Calculated properties

Calculations on the (010) facet of ordered InP0.5As0.5 in Cm, #8 (4.2 Å thick layer) with r2SCAN+D3(BJ)-ATM yield an electron affinity of 3.48 eV.
Calculations on a free-standing 2D crystal of bismuth telluride BiTe2 in C2/m, #12 (1 ML) with optB86b-vdW yield an electron affinity of 4.32 eV.
With PBEsol, we obtain for the (010) surface of ZnInGeAs3 in Cm (4.1 Å film) an electron affinity of 3.92 eV.
Calculations on the (001) surface of Ruddlesden-Popper Sr2TiO4 in I4/mmm (6.3 Å film) with TPSS yield an electron affinity of 1.91 eV.
Calculations on the (010) facet of InGa2As2Sb in Cm, #8 (4.2 Å thick layer) with optPBE-vdW yield an electron affinity of 3.88 eV.
With r2SCAN, we obtain for the (11-20) facet of tristrontium dibismuthide in P-3m1, #164 (11.2 Å thick layer) an electron affinity of 2.85 eV.
With PBEsol, we obtain for the (100) facet of In6PSb5 in C2, #5 (6.8 Å thick layer) an electron affinity of 4.53 eV.
Calculations on the (010) facet of ordered Si0.5Ge0.5 in Cm, #8 (3.9 Å layer with hydrogen surface passivation) with r2SCAN yield an electron affinity of 2.84 eV.
Calculations on the (110) facet of tantalum mononitride in I41md, #109 (17.4 Å thick layer) with r2SCAN yield an electron affinity of 2.61 eV.
With r2SCAN+D3(BJ)-ATM, we obtain for a free-standing 2D crystal of Mo2SSe2Te (remark: doubtful) an electron affinity of 3.58 eV.
Calculations on the (100) facet of Ga3NPAs in Imm2, #44 (3.7 Å thick layer) with r2SCAN yield an electron affinity of 4.12 eV.
With rVV10, we obtain for a sheet of ThNI in P4/nmm (2 layers) an electron affinity of 3.40 eV.
Calculations on the (101) surface of Tl2MnCl2Br4 in I4/mmm (22.8 Å film) with HSE06 yield an electron affinity of 6.09 eV.
Calculations on the (100) facet of Sn2Ge3C in Imm2, #44 (9.7 Å thick layer) with r2SCAN yield an electron affinity of 4.44 eV.
Calculations on the (010) facet of indium zirconium fluoride In2ZrF6 in C2/m, #12 (15.5 Å thick layer) with HSE06 yield an electron affinity of 3.06 eV.
With HISS+SOC, we obtain for the (110) facet of wurtzite-derived Mg2SbN3 in Cmc21, #36 (5.1 Å thick layer) an electron affinity of 3.75 eV.
Calculations on a free-standing 2D crystal of HfPtSe2Te2 in Cm, #8 (1 ML) with r2SCAN+D3(BJ)-ATM (remark: doubtful) yield an electron affinity of 4.70 eV.
With PBEsol, we obtain for V_Ge[0] in a sheet of germanium(II) sulfide (32-site supercell) (remark: doubtful) an electron affinity of 6.13 eV.
With PBEsol, we obtain for the (110) facet of BaCaCdPAs in Cmc21, #36 (12.7 Å thick layer) an electron affinity of 2.11 eV.
With optB86b-vdW, we obtain for the (001) facet of RuSeTe in P21/c, #14 (12.3 Å thick layer) an electron affinity of 4.33 eV.
With HSE03, we obtain for a free-standing 2D crystal of InSbGeTe4 in R3m, #160 (1 ML) (remark: doubtful) an electron affinity of 4.29 eV.
With MS-PBEl, we obtain for the (010) facet of RhSbO4 in P21/c, #14 (4.6 Å thick layer) an electron affinity of 5.92 eV.
With optPBE-vdW, we obtain for the (11-20) facet of zinc metasilicate in R3m, #160 (11.0 Å thick layer) an electron affinity of 4.32 eV.
Calculations on a sheet of WMoS3Se in C2/m (1 layer) with vdW-DF-cx (remark: doubtful) yield an electron affinity of 3.96 eV.